Computed values

- Co₄MoHf in F-43m: r²SCAN (remark: doubtful: a missing or small moment may come from starting with too little spin, or none) ΔEf 0.06 eV/atom
- SnHgAsSb in R3m: HSE06 (remark: doubtful: it includes the strain energy of another functional's geometry) ΔEf -0.02 eV/atom